Formula	System	Method	Remark	Result
P vacancy near the HfO₂/In-terminated InP(001) interface	2.0 Å into the InP from interface 2, the lower cation-terminated (001) face of InP against HfO2, at a site bonded to 4 In	TASK	one site in one model; the same calculation in HSE06 missed its lab check	thermodynamic charge-state transition energy (+3/+1) from the valence band top of InP 0.17 eV
O vacancy near the Al₂O₃/In-terminated InP(001) interface	0.1 Å into the amorphous Al2O3 from interface 1, the upper cation-terminated (001) face of InP against Al2O3	TASK	one site in one model; one charge is only metastable; includes a wider rearrangement of the stack; the same calculation in HSE06 missed its lab check	thermodynamic charge-state transition energy (+1/0) from the valence band top of InP -0.10 eV; thermodynamic charge-state transition energy (-1/-2) from the valence band top of InP 2.18 eV